DFT results

| Crystal | Symmetry | System | Functional | Remark | Static dielectric constant ε_0 | experiment |
|---|---|---|---|---|---|---|
| Ca4 Po3 Te1 | Pm-3m, cubic | - | r²SCAN | - | 12.5 | - |
| 10H-ZnS | P63mc | - | r²SCAN | - | 8.5 | ZnS (β, F-43m): static permittivity 8.3 |
| Ca1 In2 O6 Ti1 | R3, rhombohedral | at 9 GPa | r²SCAN | - | 14.8 | - |
| Ba1 Ca2 O5 Si1 | P-42m, tetragonal | - | GGA-PBEsol | - | 35.4 | - |
| SrF2 | P-62m | - | GGA-PBEsol | - | 11.7 | SrF2 (Fm-3m): static permittivity 6.5 (300 K, 500 Hz to 100 GHz) |
| Mg1 Se2 Zn1 | R3m, rhombohedral | - | GGA-PBEsol | - | 8.8 | - |
| Ba1 O1 S1 Zn1 | P6_3mc, hexagonal | - | r2SCAN+D3(BJ) | - | 11.4 | - |
| Mg1 O3 Sb1 | R-3, rhombohedral | - | r²SCAN | doubtful: two programs disagree under PBEsol | 35.6 | - |
| Cs1 I1 O6 Pt1 | P312, trigonal | - | GGA-PBEsol | - | 7.5 | - |
| Cd3 Mg1 Se1 Te3 | Pmm2, orthorhombic | +2% uniaxial strain along [010] | GGA-PBEsol | doubtful | 10.8 | - |
| As1 Ba1 Ca8 P5 | P1, triclinic | - | r²SCAN | - | 15.2 | - |
| BaSr2Pb3Se6 | C2/m | - | GGA-PBEsol | - | 26.8 | - |
| MgCdHgTe3 | Imm2 | - | GGA-PBEsol | doubtful | 13.3 | - |
| Mg5 S1 Se4 | I4/mmm, tetragonal | +1.5% biaxial strain in the (001) plane, other dimensions held | r²SCAN | - | 23.9 | - |
| SnHfO3 | R3m | started as R3m | GGA-PBEsol | - | 24.7 | - |
| Cd1 Mg1 O6 W1 Zn1 | R3, rhombohedral | - | GGA-PBEsol | - | 24.8 | - |
| Cl3 Cs1 In1 | R-3, rhombohedral | - | GGA-PBEsol | - | 14.5 | - |
| O4 Pb3 | Pbam, orthorhombic | +1.5% biaxial strain in the (100) plane | r²SCAN | - | 23.9 | unstrained O4 Pb3 (P42/mbc): static permittivity 17.8 (at 400 MHz) |
| Ca1 Mg1 P2 Sr1 | Cmc2_1, orthorhombic | - | GGA-PBEsol | doubtful | 16.3 | - |
| BeCdSe2 | C2 | - | GGA-PBEsol | - | 10.1 | - |
| Ca1 O6 W1 Zn2 | R3, rhombohedral | - | r²SCAN | - | 19.6 | - |
| Na2YGaS4 | I-4 | - | r²SCAN | - | 7.1 | - |
| Ba2 Br1 C1 I1 N2 | Cm, monoclinic | at 6 GPa | GGA-PBEsol | - | 7.8 | - |
| Ba1 F1 Ge1 Sc1 | P4/nmm, tetragonal | +1% biaxial strain in the (110) plane | GGA-PBEsol | doubtful | 20.8 | - |